When triclinic Sb2 Se4 Sn1 Te1 [P1, no. 1] is calculated with GW (G0W0@HSE06), the calculated minimum direct band gap is 2.089 eV.